Calculated properties

We ran DFT (r2SCAN) on KRhS2 in R3m and found that its hole mass (harmonic mean over directions) is 1.374 m_e, its shear modulus (Hill average) is 38.21 GPa, its Young's modulus (Hill average) is 97.34 GPa, its elastic constant C11 is 143.1 GPa and its elastic constant C12 is 53.84 GPa.

We ran SevenNet-0 (machine-learned potential) on Ga7As6Sb in R3m and found that its bulk modulus is 54 GPa.

We ran DFT (r2SCAN) on CrPt4AuP in P4/mmm (remark: without LO-TO splitting) and found that its highest zone-center phonon is 337 cm⁻¹.

We ran DFT (LDA) on CsNa2VSe4 in I-42m and found that its formation energy is -0.9 eV per atom.